Simulation summary

MgAg2GeS4 (P-42m, #111) was studied in r2SCAN meta-GGA, where its K0 equals 61 GPa. Within DFT (PBEsol), NbO (R-3m) is found to have a K0 of 275 GPa. Within DFT (PBEsol), Ta3W2Mo (Cmm2, #35) is found to have a K0 of 253 GPa. Sr2AlAsO6 (Fm-3m) was studied in r2SCAN meta-GGA, where its K0 equals 188 GPa. Within DFT (PBEsol), Ti3NbCN3 (Pmm2) is found to have a K0 of 300 GPa. Within PET-OMat-S (machine-learned potential), RbLiSnCl6 (P312, #149) is found to have a K0 of 13 GPa. Within DFT (PBEsol), AgTi4 (I4/mmm, #139) is found to have a K0 of 118 GPa. Ti4InSnC2 (P-6m2, #187) was studied in PET-MAD-S 1.6 (machine-learned potential), where its K0 equals 122 GPa. Ta2V4N3 (C2/m, #12) was studied in DFT (PBEsol), where its K0 equals 287 GPa. Pt3Se4Te2 (C2/m, #12) was studied in rVV10, where its K0 equals 54 GPa. Within DFT (PBEsol), Gd3InO (P-4m2, #115) is found to have a K0 of 84 GPa. Mg4Zn2GeO8 (I4/mmm, #139) was studied in rigid-ion Morse (force field), where its K0 equals 151 GPa. Within PET-OMAD-S (machine-learned potential), GaAl3As2BiSb (Cm) is found to have a K0 of 54 GPa. CuBS2 (I-42d, #122) was studied in PET-OMAD-S (machine-learned potential), where its K0 equals 122 GPa. Within rVV10, N4IBr3Cl4 (P-1, #2) is found to have a K0 of 9 GPa. VWN2 (P-62m, #189) was studied in PET-OMAD-S (machine-learned potential), where its K0 equals 347 GPa.